Computed values

F-covered AlN(0001) (3 F per 4 topmost Al), surface Al atom (bonded to 3 N, and to C of the adsorbate; 1.8 Å below the adsorbate-free surface's top heavy atom) beside reacted InMe3 (split into C2H6In (on Al and F) and CH3 (on Al)), θ = 1.00 nm⁻² / r2SCAN ΔSCF on r2SCAN+rVV10 geometries (remark: its lab check passed, but had no case like this; the slab has an unscreened polarization field; other products may be lower) / Al 2p3/2 final-state shift vs. the substrate line 0.02 eV